First-principles data

With GGA-PBEsol, we obtain for Zr₂Ru₃NiSi₂Ge (space group Amm2) an enthalpy of formation of -0.65 eV per atom.

Calculations on V₂GaSi (space group P6₃/mmc) with GGA-PBEsol yield an enthalpy of formation of -0.03 eV per atom.

Calculations on Mg₃STe₂ (space group P3m1) with r2SCAN meta-GGA yield a wavenumber of the lowest-lying optical phonon at the Brillouin zone centre (negative if imaginary) of 26.63 cm-1.

With HSE06 hybrid DFT, we obtain for Zr₂AgNi₃In₂ (space group P4̄m2) (under uniaxial strain of -3% in the [001] direction) an atomic volume of 16.3 Å3/atom.

Calculations on ScAu₂Zn (space group Fm3̄m) with RPA@r2SCAN (remark: doubtful: it includes the strain energy of another functional's geometry) yield an enthalpy of formation of -0.60 eV per atom.

Calculations on Ba6Bi3Se2 (space group I4/mmm) with GGA-PBEsol yield a wavenumber of the lowest-lying optical phonon at the Brillouin zone centre (negative if imaginary) of -30.95 cm-1.

With WC, we obtain for NaAu3ZrTe4 (space group Ima2) (remark: doubtful: it includes the strain energy of another functional's geometry) an enthalpy of formation of -0.38 eV per atom.

With RPA@r2SCAN, we obtain for MgAl₂SiO₆ (space group P3̄m1) an enthalpy of formation of -2.95 eV per atom.

With HSE06 hybrid DFT, we obtain for Ti3HfC4 (space group Cmmm) (-3% biaxial strain in the (001) plane) a theoretical energy gap of 0.00 eV.

With WC, we obtain for Y4Sb3S (space group Pmm2) (on the lattice of Y4Sb3Se) a DOS near EF (about ±0.2 eV) of 0.367 states/eV per atom.

With r2SCAN meta-GGA, we obtain for In3GaP4 (space group Amm2) (+2.25% biaxial strain in the (001) plane, other dimensions held) an electron effective mass of 0.07 mₑ.

Calculations on HfPtS₃Te (space group P3m1) (under uniaxial strain of +4.5% in the [0001] direction) with rev-vdW-DF2 yield a strong-absorption onset (α = 10 μm⁻¹) of 1.224 eV, an optical reflectance for 589 nm light of 39.17 %, a refractive index at 589 nm of 3.808, an optical extinction coefficient at a wavelength of 589 nm of 1.386, a refractive index at 193 nm of 1.896 and an optical extinction coefficient at a wavelength of 193 nm of 1.915.